DFT results

- GeNi2Si (010) (Pmn21, orthorhombic), thickness t = 16.0 Å: PBE mean distance to the nearest neighbour 2.327 Å, distance between the film's outermost nuclei 15.20 Å, shortest distance between two atoms 2.266 Å
- B2 LiMg (Pm-3m): PBEsol (remark: doubtful) mean distance to the nearest neighbour 2.959 Å
- GaInN2 (10-10) (R-3m, rhombohedral), thickness t = 3.6 Å: PBEsol mean distance to the nearest neighbour 2.035 Å, distance between the film's outermost nuclei 3.636 Å, shortest distance between two atoms 1.919 Å
- Cr2Si6Ti (001) (C222, orthorhombic), thickness t = 6.3 Å: PBE (remark: doubtful) mean distance to the nearest neighbour 2.475 Å, distance between the film's outermost nuclei 4.440 Å, shortest distance between two atoms 2.369 Å
- 4H-NbSe2 (P-6m2, hexagonal), sheet, 3L: PBE+D3(BJ) mean distance to the nearest neighbour 2.592 Å, height between the outermost atoms 15.72 Å, mean spacing of the layers 6.170 Å
- NbSe4V (100) (Cmmm, orthorhombic), thickness t = 4.3 Å: PBEsol mean distance to the nearest neighbour 2.455 Å, distance between the film's outermost nuclei 3.472 Å, shortest distance between two atoms 2.413 Å
- Cu2Ni (001) (Immm, orthorhombic), thickness t = 11.2 Å: PBEsol mean distance to the nearest neighbour 2.456 Å, distance between the film's outermost nuclei 9.869 Å, shortest distance between two atoms 2.435 Å
- Zn2AsBr (R3m), (11-20) surface, 6.1 Å film: LDA mean distance to the nearest neighbour 2.356 Å, distance between the film's outermost nuclei 4.654 Å, shortest distance between two atoms 2.297 Å
- 3R-NbS2 (R3m, rhombohedral), sheet, 2L: r2SCAN+D3(BJ) mean distance to the nearest neighbour 2.473 Å, height between the outermost atoms 9.185 Å, mean spacing of the layers 6.078 Å
- LuP2Sc (110) (P4/mmm, tetragonal), thickness t = 10.9 Å: PBE mean distance to the nearest neighbour 2.664 Å, distance between the film's outermost nuclei 8.411 Å, shortest distance between two atoms 2.582 Å
- δ-NW (11-20) (P-6m2, hexagonal), thickness t = 5.7 Å: PBE mean distance to the nearest neighbour 2.110 Å, distance between the film's outermost nuclei 4.139 Å, shortest distance between two atoms 2.090 Å
- hexagonal Pt2Si (10-10), thickness t = 11.2 Å: r2SCAN mean distance to the nearest neighbour 2.402 Å, distance between the film's outermost nuclei 9.553 Å, shortest distance between two atoms 2.301 Å